Computed values

Formula  System  Method  Remark  ¹³⁹La isotropic hyperfine coupling constant [MHz]  Anisotropic ¹³⁹La hyperfine coupling constant b (A∥ = a + 2b) [MHz]
A-type lanthanum sesquioxide  C_O center, charge 0, spin 1, on the O site with 6 La at a mean 2.73 Å, about C2h symmetry, nucleus: La with 7 O at 2.36 to 2.74 Å, 5.14 Å from the atom with the most spin, mean of 4 alike  PBEsol on HSE06 geometries  the isotropic part lacks core polarization  3.38  0.47